La₂RhNi₈Al (Cmmm), neutral Ni vacancy (V_Ni) (next to 1 Al, 3 La, 7 Ni and 1 Rh), 36-atom cell / r2SCAN / mean outward shift of the defect site's first shell of neighbours: -0.005 Å / largest shift of a host atom: 0.258 Å
CaYAu2Ga4 (Amm2), Ti substituting for Ca, 1 in 4 / PBEsol / substitution energy: 1.50 eV